Task: estimate the DFT-PBEsol result for CsSrH3 [Pm-3m].
Answer: elastic constant C44 12.75 GPa, Poisson's ratio (Hill average) 0.204, longitudinal speed of sound in a polycrystal 3.514 km/s, transverse speed of sound in a polycrystal 2.142 km/s and elastic Debye temperature 251.0 K

Q: What does DFT-PBEsol give for quadruple perovskite YCr4Cu3O12?
A: The elastic constant C44 is 109.1 GPa, the largest spin moment on one atom is 1.733 μB, the Poisson's ratio (Hill average) is 0.295, the longitudinal speed of sound in a polycrystal is 8.055 km/s, the transverse speed of sound in a polycrystal is 4.340 km/s and the elastic Debye temperature is 685.4 K.

Task: estimate the DFT-PBEsol result for Sn4SSe2Te [P4/mmm].
Answer: elastic constant C44 14.19 GPa, Poisson's ratio (Hill average) 0.280, longitudinal speed of sound in a polycrystal 3.864 km/s, transverse speed of sound in a polycrystal 2.137 km/s and elastic Debye temperature 236.5 K

Task: estimate the SevenNet-0 (machine-learned potential) result for OsAl2B2 [P4/mbm] (on the lattice of FeAl2B2).
Answer: elastic constant C44 93.50 GPa, Poisson's ratio (Hill average) 0.349, longitudinal speed of sound in a polycrystal 6.916 km/s, transverse speed of sound in a polycrystal 3.329 km/s and elastic Debye temperature 525.8 K

Q: What does MACE-MPA-0 (machine-learned potential) give for Nb3Ni4 [I4/mmm]?
A: The elastic constant C44 is 81.65 GPa and the Poisson's ratio (Hill average) is 0.341.

Q: What does MACE-MPA-0 (machine-learned potential) give for RuNiAl2 [P4/mmm]?
A: The elastic constant C44 is 100.7 GPa, the Poisson's ratio (Hill average) is 0.257, the longitudinal speed of sound in a polycrystal is 6.736 km/s, the transverse speed of sound in a polycrystal is 3.854 km/s and the elastic Debye temperature is 543.5 K.

Q: What does MACE-MPA-0 (machine-learned potential) give for Sr2Ag2MnO2Se2 [I4/mmm]?
A: The elastic constant C44 is 22.59 GPa, the Poisson's ratio (Hill average) is 0.285, the longitudinal speed of sound in a polycrystal is 3.982 km/s, the transverse speed of sound in a polycrystal is 2.185 km/s and the elastic Debye temperature is 269.6 K.

Q: What does DFT-PBEsol give for Ag2FeSe2O6 [R-3m] (remark: not the ground state)?
A: The elastic constant C44 is -7.54 GPa and the largest spin moment on one atom is 3.493 μB.